MACE-MPA-0 (machine-learned potential) predicts that the corundum-type In₂O₃(0001) surface (R3̄c) (4.9 Å thick layer) has a surface energy of 1.15 J/m². WC predicts that the (100) surface of WGeSi (I4mm) (8.2 Å film) (remark: doubtful: it includes the strain energy of another functional's geometry) has a surface energy of 2.52 J/m². DFT (PBE) gives the (11-20) surface of Ge4SiC3 (P3m1) (5.0 Å film) a surface energy of 0.77 J/m². DFT (LDA) predicts that the monoclinic Pd₇Se₂(010) surface (P2₁/c) (10.7 Å thick layer) (remark: doubtful: it includes the strain energy of another functional's geometry) has a surface energy of 1.49 J/m². DFT (PBEsol) gives the rhombohedral InGaPSb(112̄0) surface (R3m) (8.6 Å thick layer) (remark: doubtful: it includes the strain energy of another functional's geometry) a surface energy of 0.37 J/m². PET-OMat-S (machine-learned potential) gives the rhombohedral MgZnSe₂(112̄0) surface (R3m) (8.1 Å thick layer) a surface energy of 0.35 J/m². Experiment gives the (0001) surface of Zn (P63/mmc) a surface energy of 0.575 J/m² (hcp, single crystal, (0001) face, cleavage). DFT (PBEsol) gives the hcp Zn(0001) surface (P6₃/mmc) (12.0 Å thick layer) a surface energy of 0.48 J/m². PW91 gives the zinc-blende CdS(110) surface (8.2 Å thick layer) (remark: doubtful: it includes the strain energy of another functional's geometry) a surface energy of 0.35 J/m². DFT (r2SCAN) gives the (0001) surface of MnCo2 (P-3m1) (17.8 Å film) (remark: doubtful: it includes the strain energy of another functional's geometry) a surface energy of 2.41 J/m². Measurements on Ni (Fm-3m) find a mean surface energy of 1.9 J/m² (at high temperature, weighted wire creep). ADP (force field) predicts that the fcc Ni(001) surface (3.5 Å thick layer) has a surface energy of 2.06 J/m². DFT (PBEsol) predicts that the rhombohedral K₄SeTe(112̄0) surface (R3̄m) (5.6 Å thick layer) has a surface energy of 0.22 J/m². DFT (PBE) gives the hexagonal PtPdSi(101̄0) surface (P6̄2m) (5.6 Å thick layer) a surface energy of 1.56 J/m². DFT (PBEsol) predicts that the trigonal ScAl₂N₃(101̄0) surface (P3̄m1) (9.1 Å thick layer) (remark: doubtful: it includes the strain energy of another functional's geometry) has a surface energy of 1.33 J/m². MACE-MPA-0+D3(BJ) (machine-learned potential) predicts that the (11-20) surface of MgS2 (R-3m) (5.9 Å film) has a surface energy of 0.91 J/m². PET-MAD-S 1.6 (machine-learned potential) gives the trigonal ZrAlN₂(101̄0) surface (P3̄m1) (7.8 Å thick layer) a surface energy of 2.06 J/m². PET-OMat-S (machine-learned potential) gives the gamma-Nb₄N₃(100) surface (4.4 Å thick layer) a surface energy of 1.39 J/m².